Simulation summary

## Cs3KAg4F12 (P422)
SevenNet-l3i5 (machine-learned potential) results
K_0: 23 GPa

## Hg4Cd3MgSe8 (C2)
hybrid DFT (HSE06) results
remark: doubtful: it includes the strain energy of another functional's geometry
ΔE_mix vs. C2/c MgHgSe2 and C2/c CdHgSe2: 0.386 meV per atom

## Bi3SnIn12 (P4/mmm), neutral antisite Sn on the Bi sublattice (Sn_Bi) (site 1 of 2), calculated in a cell of 32 atoms
DFT (r2SCAN) results
remark: doubtful: it relaxed to a cell whose proportions differ from the given one's by over 8%
electronic DOS in a window of about ±0.4 eV centered on the Fermi energy: 0.427 states/eV per atom

## CrBiF6 (R-3)
AK13 results
calculated largest E_g near the Fermi energy: 2.869 eV
calculated electronic gap between occupied and empty levels: 2.869 eV

## lithium azide (LiN3) (C2/m), (0 1 0)-oriented surface, slab thickness = 8.2 Å
hybrid DFT (HSE06) results
surface energy σ: 0.16 J/m²

## GaCo3Hf3 (Cmcm), neutral Co vacancy defect (Vac_Co) (9-fold site), calculated in a cell of 42 atoms
DFT (PBEsol) results
electronic DOS in a window of about ±0.4 eV centered on the Fermi energy: 0.865 states/eV per atom

## Mn2MgTe4 (I4_1/amd), neutral antisite Mn on the Mg sublattice (Mn_Mg), 28-atom supercell, referenced to the pure elements
DFT (r2SCAN) results
formation enthalpy: 0.71 eV

## InRh2Y2 (Immm)
DFT (PBEsol) results
wavenumber of the lowest-lying optical phonon at the Brillouin zone centre (negative if imaginary): 84.29 cm-1

## Cd4SSe3 (Amm2), neutral Se self-interstitial (Se_i), 32-atom supercell, referenced to the pure elements
hybrid DFT (HSE06) results
remark: doubtful: it includes the strain energy of another functional's geometry
formation enthalpy: 1.57 eV

## InAgSr6 (C2/m), neutral antisite In on the Sr sublattice (In_Sr) (13-fold site), 32-atom supercell, referenced to the pure elements
vdW-DF3-opt1 results
remark: doubtful: it includes the strain energy of another functional's geometry
formation enthalpy: 0.49 eV

## SnInRh2 (I4/mmm)
WC results
ΔH_f: -0.35 eV/atom

## PtRhYSi2 (Cmme), Lu substitutional on Y (Lu_Y), on 1 of 6 sublattice sites
DFT (r2SCAN) results
substitutional energy: 0.37 eV

## AlInSe2 (Cc), (0 1 0)-oriented surface, slab thickness = 8.7 Å
hybrid DFT (HSE06) results
calculated band-gap energy: 2.63 eV

## ReB2-type ruthenium diboride, (10-10)-oriented surface, slab thickness = 10.0 Å
hybrid DFT (HSE06) results
remark: doubtful
electronic DOS in a window of about ±0.2 eV centered on the Fermi energy: 0.172 states/eV per atom

## PtLaGeSi (P2_1/m), As substitutional on Ge (As_Ge), on 1 of 8 sublattice sites
DFT (r2SCAN) results
a-axis lattice constant: 4.352 Å
unit cell dimension b: 4.355 Å
c lattice constant: 8.866 Å
mean dopant-site bond length (CN = 3): 2.589 Å
relative change in volume per atom: 0.063 %

## AuZr8 (I4/mmm), (1 0 1)-oriented surface, slab thickness = 11.6 Å
DFT (r2SCAN) results
surface energy σ: 1.71 J/m²